DFT results

trigonal InGaWO6 in P-31c was studied in r²SCAN shifted to the HSE06 gap, where its lowest photon energy with direct absorption coefficient α_dir ≥ 1 μm⁻¹ equals 4.31 eV, its calculated absorption edge offset above E_g equals 0.22 eV, its lowest photon energy with direct absorption coefficient α_dir ≥ 10 μm⁻¹ equals 4.53 eV, its coefficient of direct absorption for 589 nm light equals 0.00 per μm and its limiting efficiency of a 0.5-micrometre-thick solar cell based on the direct absorption spectrum equals 0.0 %.
hexagonal FrLaS2 in P63/mmc was studied in r²SCAN+rVV10 shifted to the HSE06 gap, where its lowest photon energy with direct absorption coefficient α_dir ≥ 1 μm⁻¹ equals 3.56 eV, its calculated absorption edge offset above E_g equals 0.24 eV, its lowest photon energy with direct absorption coefficient α_dir ≥ 10 μm⁻¹ equals 3.83 eV, its coefficient of direct absorption for 589 nm light equals 0.00 per μm and its limiting efficiency of a 0.5-micrometre-thick solar cell based on the direct absorption spectrum equals 0.9 %.
BaCa2Si3O9 in P-1 was studied in r²SCAN shifted to the HSE06 gap, where its lowest photon energy with direct absorption coefficient α_dir ≥ 1 μm⁻¹ equals 7.38 eV, its calculated absorption edge offset above E_g equals 0.87 eV, its lowest photon energy with direct absorption coefficient α_dir ≥ 10 μm⁻¹ equals 8.12 eV, its coefficient of direct absorption for 589 nm light equals 0.00 per μm and its limiting efficiency of a 0.5-micrometre-thick solar cell based on the direct absorption spectrum equals 0.0 %.
Na2PbUF8 in Pmmm was studied in r²SCAN+U shifted to the HSE06 gap, where its lowest photon energy with direct absorption coefficient α_dir ≥ 1 μm⁻¹ equals 4.81 eV, its calculated absorption edge offset above E_g equals 1.21 eV, its lowest photon energy with direct absorption coefficient α_dir ≥ 10 μm⁻¹ equals 7.22 eV, its coefficient of direct absorption for 589 nm light equals 0.00 per μm and its limiting efficiency of a 0.5-micrometre-thick solar cell based on the direct absorption spectrum equals 0.0 %.
trigonal KMgNiIO6 in P312 was studied in r²SCAN shifted to the HSE06 gap, where its lowest photon energy with direct absorption coefficient α_dir ≥ 1 μm⁻¹ equals 4.59 eV, its calculated absorption edge offset above E_g equals 0.61 eV, its lowest photon energy with direct absorption coefficient α_dir ≥ 10 μm⁻¹ equals 4.90 eV, its coefficient of direct absorption for 589 nm light equals 0.00 per μm and its limiting efficiency of a 0.5-micrometre-thick solar cell based on the direct absorption spectrum equals 0.0 %.
orthorhombic LiMgPaS4 in Imma was studied in r²SCAN shifted to the HSE06 gap, where its lowest photon energy with direct absorption coefficient α_dir ≥ 1 μm⁻¹ equals 3.09 eV, its calculated absorption edge offset above E_g equals 0.16 eV, its lowest photon energy with direct absorption coefficient α_dir ≥ 10 μm⁻¹ equals 3.28 eV, its coefficient of direct absorption for 589 nm light equals 0.00 per μm and its limiting efficiency of a 0.5-micrometre-thick solar cell based on the direct absorption spectrum equals 3.5 %.
Within r²SCAN+rVV10 shifted to the HSE06 gap, C12H10B2N2O2 in P21/c is found to have a lowest photon energy with direct absorption coefficient α_dir ≥ 1 μm⁻¹ of 4.09 eV, a calculated absorption edge offset above E_g of 0.00 eV, a lowest photon energy with direct absorption coefficient α_dir ≥ 10 μm⁻¹ of 4.12 eV, a coefficient of direct absorption for 589 nm light of 0.00 per μm and a limiting efficiency of a 0.5-micrometre-thick solar cell based on the direct absorption spectrum of 0.0 %.
orthorhombic MgO in Ibam was studied in r²SCAN shifted to the HSE06 gap, where its lowest photon energy with direct absorption coefficient α_dir ≥ 1 μm⁻¹ equals 4.82 eV, its calculated absorption edge offset above E_g equals 0.07 eV, its lowest photon energy with direct absorption coefficient α_dir ≥ 10 μm⁻¹ equals 5.81 eV, its coefficient of direct absorption for 589 nm light equals 0.00 per μm and its limiting efficiency of a 0.5-micrometre-thick solar cell based on the direct absorption spectrum equals 0.0 %.
monoclinic CsCaMnBr5 in C2/c was studied in r²SCAN+U+rVV10 shifted to the HSE06 gap, where its lowest photon energy with direct absorption coefficient α_dir ≥ 1 μm⁻¹ equals 5.33 eV, its calculated absorption edge offset above E_g equals 0.03 eV, its lowest photon energy with direct absorption coefficient α_dir ≥ 10 μm⁻¹ equals 5.80 eV, its coefficient of direct absorption for 589 nm light equals 0.00 per μm and its limiting efficiency of a 0.5-micrometre-thick solar cell based on the direct absorption spectrum equals 0.0 %.
trigonal Y2O2Se in P-3m1 was studied in r²SCAN shifted to the HSE06 gap, where its lowest photon energy with direct absorption coefficient α_dir ≥ 1 μm⁻¹ equals 4.05 eV, its calculated absorption edge offset above E_g equals 0.87 eV, its lowest photon energy with direct absorption coefficient α_dir ≥ 10 μm⁻¹ equals 4.80 eV, its coefficient of direct absorption for 589 nm light equals 0.00 per μm and its limiting efficiency of a 0.5-micrometre-thick solar cell based on the direct absorption spectrum equals 0.2 %.
Within r²SCAN+U+rVV10 shifted to the HSE06 gap, rhombohedral CsMn2PuCl8 in R-3 is found to have a lowest photon energy with direct absorption coefficient α_dir ≥ 1 μm⁻¹ of 5.03 eV, a calculated absorption edge offset above E_g of 1.31 eV, a lowest photon energy with direct absorption coefficient α_dir ≥ 10 μm⁻¹ of 6.27 eV, a coefficient of direct absorption for 589 nm light of 0.00 per μm and a limiting efficiency of a 0.5-micrometre-thick solar cell based on the direct absorption spectrum of 0.0 %.
NaCaBiCl6 in P-31c was studied in r²SCAN shifted to the HSE06 gap with spin–orbit coupling, where its lowest photon energy with direct absorption coefficient α_dir ≥ 1 μm⁻¹ equals 4.04 eV, its calculated absorption edge offset above E_g equals 0.02 eV, its lowest photon energy with direct absorption coefficient α_dir ≥ 10 μm⁻¹ equals 4.04 eV, its coefficient of direct absorption for 589 nm light equals 0.00 per μm and its limiting efficiency of a 0.5-micrometre-thick solar cell based on the direct absorption spectrum equals 0.0 %.
triclinic CuRe2O8 in P-1 was studied in r²SCAN+rVV10 shifted to the HSE06 gap, where its lowest photon energy with direct absorption coefficient α_dir ≥ 1 μm⁻¹ equals 3.78 eV, its calculated absorption edge offset above E_g equals 0.08 eV, its lowest photon energy with direct absorption coefficient α_dir ≥ 10 μm⁻¹ equals 5.45 eV, its coefficient of direct absorption for 589 nm light equals 0.00 per μm and its limiting efficiency of a 0.5-micrometre-thick solar cell based on the direct absorption spectrum equals 0.3 %.
Within r²SCAN+rVV10 shifted to the HSE06 gap, monoclinic C15H14FNO4 in Pc is found to have a lowest photon energy with direct absorption coefficient α_dir ≥ 1 μm⁻¹ of 5.20 eV, a calculated absorption edge offset above E_g of 0.10 eV, a lowest photon energy with direct absorption coefficient α_dir ≥ 10 μm⁻¹ of 5.56 eV, a coefficient of direct absorption for 589 nm light of 0.00 per μm and a limiting efficiency of a 0.5-micrometre-thick solar cell based on the direct absorption spectrum of 0.0 %.
CoPO4 in P21 was studied in r²SCAN+U shifted to the HSE06 gap, where its lowest photon energy with direct absorption coefficient α_dir ≥ 1 μm⁻¹ equals 3.03 eV, its calculated absorption edge offset above E_g equals 0.03 eV, its lowest photon energy with direct absorption coefficient α_dir ≥ 10 μm⁻¹ equals 3.08 eV, its coefficient of direct absorption for 589 nm light equals 0.00 per μm and its limiting efficiency of a 0.5-micrometre-thick solar cell based on the direct absorption spectrum equals 4.2 %.
CaZnF4 in I41/amd was studied in r²SCAN shifted to the HSE06 gap, where its lowest photon energy with direct absorption coefficient α_dir ≥ 1 μm⁻¹ equals 7.36 eV, its calculated absorption edge offset above E_g equals 0.03 eV, its lowest photon energy with direct absorption coefficient α_dir ≥ 10 μm⁻¹ equals 8.48 eV, its coefficient of direct absorption for 589 nm light equals 0.00 per μm and its limiting efficiency of a 0.5-micrometre-thick solar cell based on the direct absorption spectrum equals 0.0 %.
rhombohedral NaLi2TlCl6 in R3 was studied in r²SCAN shifted to the HSE06 gap, where its lowest photon energy with direct absorption coefficient α_dir ≥ 1 μm⁻¹ equals 3.60 eV, its calculated absorption edge offset above E_g equals 0.05 eV, its lowest photon energy with direct absorption coefficient α_dir ≥ 10 μm⁻¹ equals 3.83 eV, its coefficient of direct absorption for 589 nm light equals 0.00 per μm and its limiting efficiency of a 0.5-micrometre-thick solar cell based on the direct absorption spectrum equals 0.9 %.
rhombohedral BeTe in R-3m was studied in r²SCAN+rVV10 shifted to the HSE06 gap, where its lowest photon energy with direct absorption coefficient α_dir ≥ 1 μm⁻¹ equals 3.99 eV, its calculated absorption edge offset above E_g equals 1.35 eV, its lowest photon energy with direct absorption coefficient α_dir ≥ 10 μm⁻¹ equals 4.36 eV, its coefficient of direct absorption for 589 nm light equals 0.00 per μm and its limiting efficiency of a 0.5-micrometre-thick solar cell based on the direct absorption spectrum equals 0.3 %.
Within r²SCAN shifted to the HSE06 gap, tetragonal CaCu2O4 in I41/amd is found to have a lowest photon energy with direct absorption coefficient α_dir ≥ 1 μm⁻¹ of 3.12 eV, a calculated absorption edge offset above E_g of 0.47 eV, a lowest photon energy with direct absorption coefficient α_dir ≥ 10 μm⁻¹ of 3.97 eV, a coefficient of direct absorption for 589 nm light of 0.00 per μm and a limiting efficiency of a 0.5-micrometre-thick solar cell based on the direct absorption spectrum of 2.7 %.
orthorhombic NaPbIF2 in Cmcm was studied in r²SCAN shifted to the HSE06 gap with spin–orbit coupling, where its lowest photon energy with direct absorption coefficient α_dir ≥ 1 μm⁻¹ equals 3.55 eV, its calculated absorption edge offset above E_g equals 0.32 eV, its lowest photon energy with direct absorption coefficient α_dir ≥ 10 μm⁻¹ equals 3.86 eV, its coefficient of direct absorption for 589 nm light equals 0.00 per μm and its limiting efficiency of a 0.5-micrometre-thick solar cell based on the direct absorption spectrum equals 1.1 %.
Within r²SCAN shifted to the HSE06 gap, monoclinic Na5AgGe2S7 in C2/c is found to have a lowest photon energy with direct absorption coefficient α_dir ≥ 1 μm⁻¹ of 3.37 eV, a calculated absorption edge offset above E_g of 0.43 eV, a lowest photon energy with direct absorption coefficient α_dir ≥ 10 μm⁻¹ of 3.63 eV, a coefficient of direct absorption for 589 nm light of 0.00 per μm and a limiting efficiency of a 0.5-micrometre-thick solar cell based on the direct absorption spectrum of 2.7 %.
monoclinic BaGaH4I in C2/m was studied in r²SCAN shifted to the HSE06 gap, where its lowest photon energy with direct absorption coefficient α_dir ≥ 1 μm⁻¹ equals 4.62 eV, its calculated absorption edge offset above E_g equals 0.62 eV, its lowest photon energy with direct absorption coefficient α_dir ≥ 10 μm⁻¹ equals 4.95 eV, its coefficient of direct absorption for 589 nm light equals 0.00 per μm and its limiting efficiency of a 0.5-micrometre-thick solar cell based on the direct absorption spectrum equals 0.0 %.
Within r²SCAN shifted to the HSE06 gap, CaAlNbO5 in C2/c is found to have a lowest photon energy with direct absorption coefficient α_dir ≥ 1 μm⁻¹ of 5.03 eV, a calculated absorption edge offset above E_g of 0.24 eV, a lowest photon energy with direct absorption coefficient α_dir ≥ 10 μm⁻¹ of 5.34 eV, a coefficient of direct absorption for 589 nm light of 0.00 per μm and a limiting efficiency of a 0.5-micrometre-thick solar cell based on the direct absorption spectrum of 0.0 %.
Within r²SCAN+rVV10 shifted to the HSE06 gap, triclinic C13H28N2O13 in P1 is found to have a lowest photon energy with direct absorption coefficient α_dir ≥ 1 μm⁻¹ of 7.35 eV, a calculated absorption edge offset above E_g of 0.38 eV, a lowest photon energy with direct absorption coefficient α_dir ≥ 10 μm⁻¹ of 7.53 eV, a coefficient of direct absorption for 589 nm light of 0.00 per μm and a limiting efficiency of a 0.5-micrometre-thick solar cell based on the direct absorption spectrum of 0.0 %.
RbLiSO4 in P21/c was studied in r²SCAN shifted to the HSE06 gap, where its lowest photon energy with direct absorption coefficient α_dir ≥ 1 μm⁻¹ equals 8.42 eV, its calculated absorption edge offset above E_g equals 1.20 eV, its lowest photon energy with direct absorption coefficient α_dir ≥ 10 μm⁻¹ equals 9.22 eV, its coefficient of direct absorption for 589 nm light equals 0.00 per μm and its limiting efficiency of a 0.5-micrometre-thick solar cell based on the direct absorption spectrum equals 0.0 %.
orthorhombic RaCuTe2O7 in Ama2 was studied in r²SCAN shifted to the HSE06 gap, where its lowest photon energy with direct absorption coefficient α_dir ≥ 1 μm⁻¹ equals 3.73 eV, its calculated absorption edge offset above E_g equals 0.10 eV, its lowest photon energy with direct absorption coefficient α_dir ≥ 10 μm⁻¹ equals 3.77 eV, its coefficient of direct absorption for 589 nm light equals 0.00 per μm and its limiting efficiency of a 0.5-micrometre-thick solar cell based on the direct absorption spectrum equals 0.5 %.
Within r²SCAN+rVV10 shifted to the HSE06 gap, monoclinic C5H4N2O5Pb in P21/c is found to have a lowest photon energy with direct absorption coefficient α_dir ≥ 1 μm⁻¹ of 3.94 eV, a calculated absorption edge offset above E_g of 0.10 eV, a lowest photon energy with direct absorption coefficient α_dir ≥ 10 μm⁻¹ of 4.19 eV, a coefficient of direct absorption for 589 nm light of 0.00 per μm and a limiting efficiency of a 0.5-micrometre-thick solar cell based on the direct absorption spectrum of 0.1 %.
monoclinic C10H12AgAsF6N4 in C2/c was studied in r²SCAN+rVV10 shifted to the HSE06 gap, where its lowest photon energy with direct absorption coefficient α_dir ≥ 1 μm⁻¹ equals 4.10 eV, its calculated absorption edge offset above E_g equals 0.09 eV, its lowest photon energy with direct absorption coefficient α_dir ≥ 10 μm⁻¹ equals 4.16 eV, its coefficient of direct absorption for 589 nm light equals 0.00 per μm and its limiting efficiency of a 0.5-micrometre-thick solar cell based on the direct absorption spectrum equals 0.0 %.
Within r²SCAN shifted to the HSE06 gap, monoclinic Na2SnSiO4(CO3) in P21/m is found to have a lowest photon energy with direct absorption coefficient α_dir ≥ 1 μm⁻¹ of 6.17 eV, a calculated absorption edge offset above E_g of 0.94 eV, a lowest photon energy with direct absorption coefficient α_dir ≥ 10 μm⁻¹ of 6.82 eV, a coefficient of direct absorption for 589 nm light of 0.00 per μm and a limiting efficiency of a 0.5-micrometre-thick solar cell based on the direct absorption spectrum of 0.0 %.
orthorhombic MgTeO4 in Pnc2 was studied in r²SCAN shifted to the HSE06 gap, where its lowest photon energy with direct absorption coefficient α_dir ≥ 1 μm⁻¹ equals 3.60 eV, its calculated absorption edge offset above E_g equals 0.27 eV, its lowest photon energy with direct absorption coefficient α_dir ≥ 10 μm⁻¹ equals 5.14 eV, its coefficient of direct absorption for 589 nm light equals 0.00 per μm and its limiting efficiency of a 0.5-micrometre-thick solar cell based on the direct absorption spectrum equals 0.9 %.
Within r²SCAN+rVV10 shifted to the HSE06 gap, monoclinic MgTeCl6 in C2/m is found to have a lowest photon energy with direct absorption coefficient α_dir ≥ 1 μm⁻¹ of 3.69 eV, a calculated absorption edge offset above E_g of 0.46 eV, a lowest photon energy with direct absorption coefficient α_dir ≥ 10 μm⁻¹ of 3.77 eV, a coefficient of direct absorption for 589 nm light of 0.00 per μm and a limiting efficiency of a 0.5-micrometre-thick solar cell based on the direct absorption spectrum of 0.5 %.
Within r²SCAN shifted to the HSE06 gap, monoclinic NaBaBS3 in C2/m is found to have a lowest photon energy with direct absorption coefficient α_dir ≥ 1 μm⁻¹ of 3.87 eV, a calculated absorption edge offset above E_g of 0.62 eV, a lowest photon energy with direct absorption coefficient α_dir ≥ 10 μm⁻¹ of 4.30 eV, a coefficient of direct absorption for 589 nm light of 0.00 per μm and a limiting efficiency of a 0.5-micrometre-thick solar cell based on the direct absorption spectrum of 0.4 %.